* CuPt-ordered Ga2PAs: GW (G0W0@PBE) calculated Eg^dir 1.839 eV; vs expt.: GaP0.5As0.5 (alloy, F-43m): smallest direct gap = 2.04 eV (polycrystal, 1e+17 carriers per cm³, 300 K, electroreflectance)
* tungsten diselenide, nanosheet, both in-plane lattice constants changed by +1%: PBEsol electron effective mass 0.32 m₀
* YAl2GaN4 [Cmmm], (010) plane strained biaxially by +3%: PBE cell length a 6.378 Å, cell parameter along the b axis 8.408 Å, unit-cell parameter c 3.233 Å, density ρ 5.145 g/cc, nearest-neighbor distance averaged over all atoms 2.070 Å, shortest bond length from N to its first coordination sphere 1.973 Å
* Al3P2As [I-4m2]: PBE S-wave velocity of the polycrystalline material 4.070 km s⁻¹, elastic-constant Debye temperature TD 481.7 K
* NiFe [Fmmm], +1% uniaxial strain parallel to [100]: PBEsol average DOS within approximately ±0.2 eV of the Fermi level 0.918 states/eV per atom, spin polarization near the Fermi level -51.75 %, largest local spin magnetic moment μ_spin 2.590 μ_B, total energy per atom referenced to zero strain 0.856 meV/atom, uniaxial stress (+ tensile, − compressive) 2.264 GPa; vs expt.: unstrained Fe0.5Ni0.5 (alloy, Fm-3m): ordered moment = 2.54 μB (single crystal, for Fe, 300 K, disordered, neutron scattering)
* TiNbCN [P4/mmm], same cell size and shape as HfNbCN: PBEsol average DOS within approximately ±0.2 eV of the Fermi level 0.424 states/eV per atom, mean Fermi velocity ⟨vF⟩ 6.638 10⁵ m/s
* ScGe2SbTe5 [P3m1], ε_biax = -3% in the (0001) plane, all other strains zero: HSE06 (remark: doubtful: the step to a band edge, which was taken from another method's bands, may not hold here) calculated Eg^dir 0.492 eV
* NbNiGe2Si2 [C2]: PBE V/N 15.3 Å³/atom